Calculated properties

Formula & Space group & System & Functional & Remark & Result \\
\hline
Cu2HgGeS2Te2 & C2 & - & PET-OMat-S (machine-learned potential) & without LO-TO splitting & highest zone-center phonon 311 cm⁻¹ \\
ZnSn & C2/m & - & SevenNet-l3i5 (machine-learned potential) & - & volume 22.7 Å³ per atom \\
TaMo$_{3}$ & Immm & - & HSE & - & volume 16.0 Å³ per atom \\
Ni$_{9}$CdIn$_{2}$ & P$\bar{3}$m1 & constrained to the Pt$_{9}$CdIn$_{2}$ lattice & r²SCAN & without LO-TO splitting & highest zone-center phonon 139 cm⁻¹ \\
ordered Cs$_{0.5}$Rb$_{0.5}$AlS$_{2}$ & C2 & - & PET-MAD-S 1.6 (machine-learned potential) & - & bulk modulus 17 GPa \\
InScAl6N8 & P3m1 & - & r²SCAN & - & formation energy -1.38 eV per atom \\
ZrTiSi & Ima2 & - & r²SCAN & - & volume 17.5 Å³ per atom \\
MnV$_{3}$Se$_{8}$ & P$\bar{3}$m1 & - & vdW-DF-cx & doubtful: it includes the strain energy of another functional's geometry & formation energy -0.62 eV per atom \\